| Formula | Case | Method | Remark | Result |
|---|---|---|---|---|
| amorphous InGaZnO4 (cooled at 270 K/ps) | In atom (bonded to 4 O; to 5 O without the defect; 3.81 Å from the defect) at an O vacancy holding two H (charge 0; as two H on metals; the missing O was bonded to 2 Ga and 1 Zn; nearest metals Zn at 1.8 Å, Ga at 2.0 Å, Ga at 2.2 Å, In at 3.6 Å and Zn at 3.7 Å) | r2SCAN | such values missed their lab check, which had only other elements; a learned potential made the glass; includes a lasting rearrangement of the glass | QCC C_Q for In-115 -311 MHz; η (EFG) 0.45 |
| amorphous InGaZnO_x (In/Ga/Zn molar ratio 2/1/1) | In atom (bonded to 5 O at 2.06 to 2.35 Å), non-defective cell, melt-quench realization 4 | r2SCAN | such values missed their lab check, which had only other elements; a learned potential made the glass | QCC C_Q for In-115 -285 MHz; η (EFG) 0.55 |
| amorphous InGaZnO_x (In/Ga/Zn molar ratio 3/1/2) | In atom (bonded to 5 O and 1 H; to 6 O without the defect; 2.29 Å from the defect) at an O vacancy holding two H (charge +2; as one H on metal and a hydroxyl; the missing O was bonded to 2 In and 1 Ga; nearest metals In at 2.1 Å, In at 2.4 Å, Ga at 2.4 Å, Ga at 3.2 Å and Zn at 3.5 Å) | r2SCAN | such values missed their lab check, which had only other elements; a learned potential made the glass | QCC C_Q for In-115 -218 MHz; η (EFG) 0.62 |
| amorphous InGaZnO_x (In/Ga/Zn molar ratio 5/1/3) | In atom (bonded to 5 O; 3.51 Å from the defect) at interstitial H (charge -1; as a hydroxyl; nearest metals In at 2.4 Å, In at 2.6 Å, In at 2.6 Å, Ga at 2.7 Å and In at 3.0 Å) | r2SCAN | such values missed their lab check, which had only other elements; a learned potential made the glass; the structure isn't a minimum in HSE06; it may ionize in a larger cell; metals trap two of the electrons, and in HSE06 such forms are almost never as stable as charge +1 | QCC C_Q for In-115 -204 MHz; η (EFG) 0.31 |
| amorphous ternary oxide containing indium and zinc in a mole ratio of 5 to 1 | In atom (bonded to 5 O; 3.94 Å from the defect) at interstitial H (charge -1; as a hydroxyl; nearest metals In at 2.6 Å, In at 2.7 Å, In at 2.8 Å, In at 2.9 Å and In at 2.9 Å) | r2SCAN | such values missed their lab check, which had only other elements; a learned potential made the glass; it may ionize in a larger cell; metals trap two of the electrons, and in HSE06 such forms are almost never as stable as charge +1; includes a lasting rearrangement of the glass | QCC C_Q for In-115 99 MHz; η (EFG) 0.42 |
| amorphous InGaZnO_x (In/Ga/Zn molar ratio 2/1/2) | In atom (bonded to 7 O at 2.13 to 2.40 Å), non-defective cell, melt-quench realization 1 | HSE06 on r2SCAN geometries | such values missed their lab check, which had only other elements; a learned potential made the glass | QCC C_Q for In-115 -208 MHz |
| amorphous ternary oxide containing indium and zinc in a mole ratio of 1 to 1 | In atom (bonded to 5 O; to 6 O without the defect; 2.20 Å from the defect) at an O vacancy (charge 0; the missing O was bonded to 2 In and 1 Zn; nearest metals In at 1.7 Å, Zn at 2.0 Å, In at 2.2 Å, In at 3.1 Å and Zn at 3.8 Å) | r2SCAN | such values missed their lab check, which had only other elements; a learned potential made the glass | QCC C_Q for In-115 257 MHz; η (EFG) 0.07 |
| amorphous InGaZnO_x (In/Ga/Zn molar ratio 4/2/3) | In atom (bonded to 5 O; to 6 O without the defect; 2.60 Å from the defect) at an O vacancy (charge +2; the missing O was bonded to 2 In and 2 Ga; nearest metals Ga at 2.3 Å, In at 2.3 Å, Ga at 2.6 Å, In at 2.6 Å and In at 3.4 Å) | HSE06 on r2SCAN geometries | such values missed their lab check, which had only other elements; a learned potential made the glass; the sign means little, as η is near 1 | QCC C_Q for In-115 -321 MHz |
| amorphous ternary oxide containing indium and zinc in a mole ratio of 2 to 1 | In atom (bonded to 6 O; to 5 O without the defect; 2.68 Å from the defect) at interstitial H (charge -1; as a hydroxyl; nearest metals In at 2.6 Å, Zn at 2.7 Å, In at 2.7 Å, In at 2.7 Å and Zn at 2.8 Å) | LAK on r2SCAN geometries | such values missed their lab check, which had only other elements; a learned potential made the glass; it may ionize in a larger cell; metals trap two of the electrons, and in HSE06 such forms are almost never as stable as charge +1 | QCC C_Q for In-115 158 MHz |
| amorphous InGaZnO_x (In/Ga/Zn molar ratio 3/2/1) | In atom (bonded to 5 O; to 6 O without the defect; 2.85 Å from the defect) at interstitial H (charge +1; as a hydroxyl; nearest metals Zn at 2.4 Å, Ga at 2.5 Å, In at 2.6 Å, In at 2.9 Å and Ga at 3.0 Å) | r2SCAN | such values missed their lab check, which had only other elements; a learned potential made the glass | QCC C_Q for In-115 190 MHz; η (EFG) 0.36 |
| amorphous In-Ga oxide (In:Ga = 3:1) | In atom (bonded to 6 O; 2.70 Å from the defect) at interstitial H (charge +1; as a hydroxyl; nearest metals In at 2.5 Å, In at 2.7 Å, In at 2.7 Å, In at 2.9 Å and In at 3.0 Å) | HSE06 on r2SCAN geometries | such values missed their lab check, which had only other elements; a learned potential made the glass; includes a lasting rearrangement of the glass; the sign means little, as η is near 1 | QCC C_Q for In-115 -264 MHz |
| amorphous InGaZnO_x (In/Ga/Zn molar ratio 3/1/1) | In atom (bonded to 5 O; 2.50 Å from the defect) at an O vacancy holding one H (charge -1; as H on metal; the missing O was bonded to 3 In and 1 Ga; nearest metals Ga at 1.4 Å, In at 2.0 Å, In at 2.5 Å, In at 3.6 Å and Ga at 3.9 Å) | LAK on r2SCAN geometries | such values missed their lab check, which had only other elements; a learned potential made the glass; metals trap two of the electrons, and in HSE06 such forms are almost never as stable as charge +1 | QCC C_Q for In-115 -211 MHz |
| amorphous InGaZnO_x (In/Ga/Zn molar ratio 5/1/6) | In atom (bonded to 5 O; 3.76 Å from the defect) at an O vacancy holding one H (charge +1; as H on metal; the missing O was bonded to 2 In and 2 Zn; nearest metals Zn at 2.2 Å, In at 2.2 Å, Zn at 2.6 Å, Zn at 2.6 Å and In at 2.7 Å) | LAK on r2SCAN geometries | such values missed their lab check, which had only other elements; a learned potential made the glass | QCC C_Q for In-115 155 MHz |
| In2O3 in the amorphous phase | In atom (bonded to 5 O at 2.05 to 2.22 Å), non-defective cell, melt-quench realization 1 | r2SCAN with semicore states | such values missed their lab check, which had only other elements; a learned potential made the glass | QCC C_Q for In-115 184 MHz |
| amorphous InGaZnO_x (In/Ga/Zn molar ratio 1/3/2) | In atom (bonded to 6 O; 3.00 Å from the defect) at interstitial H (charge +1; as a hydroxyl; nearest metals Ga at 2.4 Å, Zn at 2.5 Å, Ga at 2.9 Å, In at 3.0 Å and In at 3.0 Å) | r2SCAN | such values missed their lab check, which had only other elements; a learned potential made the glass | QCC C_Q for In-115 310 MHz; η (EFG) 0.64 |
| amorphous In-Ga-Zn oxide (In:Ga:Zn = 2:2:1) | In atom (bonded to 5 O at 2.07 to 2.29 Å), defect-free, quenched sample 2 | r2SCAN with semicore states | such values missed their lab check, which had only other elements; a learned potential made the glass | QCC C_Q for In-115 -229 MHz |